Relaxed structures from a DFT study of a free-standing (0001) film of 4 cation layers cut from hexagonal (P-3m1) La2O3; indexed on a 3.9 × 3.9 × 6.1 Å cell, at -2% biaxial strain, bare

They can include metastable forms, forms that only their symmetry keeps from distorting, and reference structures, such as a clean host or a free molecule. Many lattices were held, and may come from another functional. Learned potentials proposed many of the starting structures, and made any amorphous part.

A bulk crystal (La2O3), relaxed in r2SCAN+rVV10 with the lattice of the film's plane held:
{"group": "P-3m1", "cell": {"a": 3.849, "c": 6.236}, "sites": [["La", "2d", "1/3", "2/3", 0.2458], ["O", "1a", 0, 0, 0], ["O", "2d", "1/3", "2/3", 0.6431]]}

A film (4 La and 6 O atoms), relaxed in r2SCAN+rVV10:
10
Lattice="3.8489 0 0 1.9244 3.3332 0 0 0 24.6" pbc="T T F"
O 1.92 1.116 6.988
La 3.845 2.227 7.645
O 3.845 0.005 9.189
La 1.921 1.116 10.715
O 3.845 2.227 11.408
O 1.921 1.116 13.191
La 3.846 2.226 13.885
O 3.846 0.004 15.41
La 1.921 1.115 16.955
O 3.846 2.226 17.612
